DFT results

We ran r²SCAN on HSE06 geometries on a substitutional Hf impurity at the Zr site complexed with a substitutional C impurity at the O site (HfZr–CO) in monoclinic zirconium dioxide (space group P2$_{1}$/c) (charge +1, spin 1/2, on the O site with 3 Zr at a mean 2.09 Å, about C1 symmetry, nucleus: Zr with 7 O at 2.04 to 2.29 Å, 3.15 Å from the atom with the most spin) (remark: the isotropic part lacks core polarization; in a test radical the isotropic part was over 25% off the all-electron value) and found that its axial hyperfine parameter b of ⁹¹Zr (defined by A∥ = a + 2b) is -2.00 MHz.